DFT results

At the PET-OMAD-S (machine-learned potential) level, ordered Ta0.5Nb0.5C in C2 shows a VRH shear modulus G of 143.8 GPa, a Hill Young's modulus EH of 370.3 GPa, an ω_max(Γ) of the simulation cell of 685.7 cm-1, a ΔE relative to the C2/m configuration of 0.973 meV per atom, a Poisson's ratio (Hill) of 0.288 and an aggregate compressional wave velocity VP of 6.547 km/s.